Calculated properties

SnGe2O6 (C2), Ge_i^{0}, 36-atom cell, from the pure elements; MACE-MPA-0+D3(BJ) (machine-learned potential); defect formation energy 1.16 eV
MnFeSSe (11-20) surface (R3m), 7.0 Å film; WC (remark: doubtful); work function Φ 4.61 eV